Calculated properties

intermetallic Sc3Ni2In4 [P-6, No. 174] / optPBE-vdW / density of states within about 0.4 eV of the Fermi level: 0.457 states/eV per atom
intermetallic La2ScAg [P4mm, No. 99], neutral Ag vacancy defect, 32-site supercell / r²SCAN / density of states within about 0.4 eV of the Fermi level: 1.387 states/eV per atom
intermetallic BaIr2 [P4332, No. 212] / r²SCAN / density of states within about 0.4 eV of the Fermi level: 0.590 states/eV per atom
Cu3Au-type TaIr3, Pd atom occupying an Ir lattice site, 1 of 24 replaced / HSE / density of states within about 0.4 eV of the Fermi level: 0.245 states/eV per atom
CuGeAsSe [R3m, No. 160], neutral antisite Cu on the As sublattice, 28-site supercell / HSE / density of states within about 0.4 eV of the Fermi level: 0.185 states/eV per atom
intermetallic TaNb2Mn3 [P4/mmm, No. 123], neutral Mn vacancy defect (next to 4 Nb and 4 Ta), 24-site supercell / GGA-PBEsol / density of states within about 0.4 eV of the Fermi level: 0.534 states/eV per atom
strontium nickel germanide (SrNiGe2) [P2/m, No. 10], neutral Ge vacancy defect (site 3 of 3), 32-site supercell / HSE / density of states within about 0.4 eV of the Fermi level: 0.382 states/eV per atom
Mo4ReS5Se5 [P1, No. 1], As atom occupying a Se lattice site (site 4 of 5), 1 of 10 replaced / TM (remark: doubtful: the cells may differ in a second way, such as a distortion that only some of them made, so their differences needn't come from the stated change) / density of states within about 0.4 eV of the Fermi level: 0.124 states/eV per atom / spin polarisation near the Fermi level: 12.77 % / net spin moment of the cell: 0.918 μB / largest spin moment on one atom: 0.356 μB
calcium niobium platinum germanide (Ca2NbPt3Ge4) [P-4m2, No. 115], neutral Ge vacancy defect (site 1 of 3), 30-site supercell / r2SCAN+SOC / density of states within about 0.4 eV of the Fermi level: 0.446 states/eV per atom
Nb2WMoS8 [Pm], Ta substituting for Nb (site 1 of 2), 1 in 4 / OFR2 / density of states within about 0.4 eV of the Fermi level: 0.474 states/eV per atom
TiTaCu [P4/nmm], neutral Ti vacancy, 24-atom cell / GGA-PBEsol / density of states within about 0.4 eV of the Fermi level: 0.907 states/eV per atom
titanium platinum phosphide (TiPt5P) [P4/mmm, No. 123], Cl atom occupying a P lattice site, 1 of 4 replaced / SG4 / density of states within about 0.4 eV of the Fermi level: 0.527 states/eV per atom
ordered RhIn0.2Al0.8 [P4/mmm, No. 123], Zn atom occupying an Al lattice site (site 1 of 2), 1 of 16 replaced / rev-vdW-DF2 / density of states within about 0.4 eV of the Fermi level: 0.257 states/eV per atom
yttrium rhodium nickel silicide (YRh2NiSi2) [Imma, No. 74], Au atom occupying a Ni lattice site, 1 of 6 replaced / r2SCAN-L / density of states within about 0.4 eV of the Fermi level: 0.422 states/eV per atom
Pt2BiSe3 [R-3m], In substituting for Bi, 1 in 4 / rev-vdW-DF2 / density of states within about 0.4 eV of the Fermi level: 0.386 states/eV per atom
intermetallic Li3PdGa2Al3 [P-62m, No. 189] / GGA-PBEsol / density of states within about 0.4 eV of the Fermi level: 0.291 states/eV per atom